First-principles data

When the loss of one H atom from adsorbed CH3CH2CH2CH2 to the Al/Ru-terminated RuAl(110) surface, leaving CH3CH2CH2CH* and H* is calculated with rev-vdW-DF2, the d(C–H) at the transition state for the bond being cleaved is 1.57 Å, the ν‡ (magnitude of the imaginary frequency, fixed slab) is 787 cm^-1, the Bader charge on the adsorbate in the transition state (net) is -0.51 e and the change in forward activation energy on including zero-point energy is -0.12 eV.
We ran RPBE//rev-vdW-DF2 on Zr(CH3CH(CH2)CH3)Br3_ads → ZrBr3_ads + CH3CH(CH2)CH3_ads on Al-terminated D023-ZrAl3(110) and found that its forward activation barrier from the adsorbed reactant is 0.37 eV.